| crystal | symmetry | case | theory | remark | result |
|---|---|---|---|---|---|
| Ge impurity at the Σ9 (114)[1-10] symmetric tilt grain boundary in face-centered cubic Rh | - | area per solute atom of 1.23 nm² | DFT-r2SCAN | this method missed its lab check | segregation energy at the most stable site, relative to a substitutional site in bulk Rh (negative = favorable segregation) -0.36 eV |
| a free-standing (011) film of 6 cation layers cut from polar orthorhombic (Pca21) HfO2 | - | polar axis c, with 1 × (OH⁻ added on the positive face and H⁺ added on the negative face) per 37 Å² cell | r2SCAN+rVV10 | not checked against measurements; the bare film is only metastable | reaction energy relative to the bare film per pair of charges added to the surfaces, with uptake of H2O (negative if favorable) -3.487 eV |
| clean Si(111)-(2×2) adatom–rest-atom surface | - | Si atom (in ClH2Si; bonded to 2 H and Cl, and to Si of the surface) of reacted SiH2Cl2 (split into ClH2Si (on Si) and Cl (on Si)), areal coverage of 0.65 per square nanometer | r2SCAN on r2SCAN+rVV10 geometries | the real surface's full reconstruction is left out; other products may be lower | atoms-in-molecules (AIM) charge on Si in the ground state 1.93 e; Bader charge on Si in the core-hole state, including the charge of the hole 1.03 e; adsorbate Bader electron gain in the core-hole state (overstates charge transfer) 0.75 |
| ferroelectric orthorhombic (Pca2_1) HfO2 with 3.12% uncompensated oxygen vacancies (per O site) | - | (111) film, +2% biaxial, Hf32O62 cell, coherent reversal (tetragonal pathway) | DFT (LDA) | the same calculation in r2SCAN+rVV10 missed its lab check; the tetragonal structure is distorted; real films switch at far lower fields | Ec (intrinsic, max. path slope, forward) 16.4 MV/cm; intrinsic switching field from the maximum slope of the energy path, backward 17.1 MV/cm |
| Hf2Si2O5N2 in the amorphous state | - | reaction Hf-N + H2 → Hf-H + H-N of one molecule with one Hf-N bond, for one 2.05 Å bond between the attacked Hf (bound to 4 O, 1 N) and the leaving N (bound to 1 Si, 2 Hf, at 99° and 122° to the bond), selected for a low-energy transition state | rev-vdW-DF2 on r2SCAN+rVV10 geometries | barely checked against measurements; a learned potential made the glass; probably about 0.2 eV too low, to judge by coupled cluster on molecules; the search is unsure in glasses with a metal; the attacked bond doesn't fully break | energy of the activated complex relative to the free gas and the bare glass 0.75 eV; activation energy relative to the molecule's lowest-energy state next to the bond 0.24 eV |
| non-crystalline In–Ga–Zn oxide with [In]:[Ga]:[Zn] = 2:3:1 | - | Zn atom (bonded to 5 O; 2.96 Å from the defect) at interstitial H (charge +1; as a hydroxyl; nearest metals Ga at 2.3 Å, Ga at 2.5 Å, Ga at 2.5 Å, Ga at 2.9 Å and Zn at 3.0 Å) | DFT-r2SCAN | such values missed their lab check; a learned potential made the glass; includes a lasting rearrangement of the glass | ⁶⁷Zn NQCC (C_Q) -22.6 MHz; asymmetry parameter η of the electric field gradient tensor 0.81 |
| OH-terminated anatase TiO2(001) (4.7 terminal OH nm⁻²) | - | Ti atom (in C8H19O3Ti; bonded to 3 O, and to 2 O of the surface) of the adsorbed product of the step O-Ti(OtBu)3* + H2O → O-Ti(OH)(OtBu)2* + tBuOH (earlier: Ti(OtBu)4 binds at O-H and loses OtBu as tBuOH), areal coverage of 0.78 per square nanometer | HSE06 ΔSCF on r2SCAN+rVV10 geometries | its lab check passed, but had no case like this; the real surface's full reconstruction is left out; the product may have lower forms; less sure for a transition metal in a compound | Ti 2p3/2 CLS relative to the substrate component -0.72 eV |
| clean Al(111) | - | ordered monolayer of the sulfonic acid C12H26O3S (R-SO3H → RSO3* + ½ H2, R = dodecyl), coverage 4.15 molecules nm⁻², 2 per surface cell | optB88-vdW on rev-vdW-DF2 geometries | not checked against measurements; noisy by about 0.05 eV | work function Φ of the uncoated substrate 4.21 eV |
| germanium vacancy close to the interface between SiO2 and Si0.5Ge0.5(001) strained to the Si lattice constant | - | 4.9 Å into Si0.5Ge0.5 from interface 1, local environment 2 Ge + 2 Si | DFT-HSE06 | one site in one model; this method missed its lab check | isotropic 73Ge hyperfine parameter at the most spin-polarized atom in charge state -1 -218.0 MHz |
| clean CoSi2(111) surface with Si–Co–Si trilayer termination | - | N atom (bonded to N and C, and to Si of the surface) of intact adsorbed benzotriazole, areal coverage of 0.91 per square nanometer | r2SCAN on r2SCAN+rVV10 geometries | - | atoms-in-molecules (AIM) charge on N in the ground state -0.97 e; Bader charge on N in the core-hole state, including the charge of the hole -1.00 e; adsorbate Bader electron gain in the core-hole state (overstates charge transfer) 0.87 |
| B1 magnesium oxide | - | Sn at the Mg position (SnMg), spin-polarized, total moment 0 μB at charge state +2 and 1 μB at charge state +1 | DD-r2SCAN + one-dimensional multiphonon theory with HSE06 coupling | one charge is never the lowest (negative U); from an extrapolated curve; near or past the s-wave limit, so it only shows fast capture; such values missed their lab check badly, and real capture can be far faster | direct MPE electron capture cross section at 300 K (initial charge +2) 2.4e-13 cm² |
| 4H-SiC | P63mc | Mg on Si's site next to interstitial C, on the quasi-cubic site of Si, net spin 0 μB at charge +2 and 1 μB at charge +1, in a metastable form at charge +2 | DFT-r2SCAN | it has rearranged away from the named sites; the same atoms are lower as another defect; such barriers missed their lab check, and real ones can be far lower | Marcus barrier height for electron trapping at the defect with charge +2 2.35 eV; classical hole-capture energy barrier from the crossing of the configuration-coordinate curves, initial charge +1 0.10 eV; hole capture barrier from Marcus theory (initial charge state +1) 0.10 eV |